boron monophosphide (BP) (Fmm2, orthorhombic) by PBE+D3(BJ) => average DOS within approximately ±0.2 eV of the Fermi level 0.032 states/eV per atom, relative energy vs. the sphalerite-type polymorph 489.7 meV/atom
moschelite (dimercury diiodide), uniaxial strain ∥ [100]: +0.75% by MACE-MPA-0+D3(BJ) (machine-learned potential) => energy relative to the unstrained structure 0.037 meV/atom, uniaxial stress (+ tensile, − compressive) 0.044 GPa